Calculated properties

Al1 Ca1 Sn1 (space group P6₃/mmc, No. 194)
functional: r2SCAN
unscreened free-electron (Drude) plasma energy: 1.84 eV
lowest of the three principal unscreened plasma energies: 1.52 eV
energy of the lowest-lying plasmon: 12.96 eV
interband transition threshold: 0.44 eV
solar absorptance at zero transmittance: 49 %
visible light transmittance of a 10 nm film: 15 %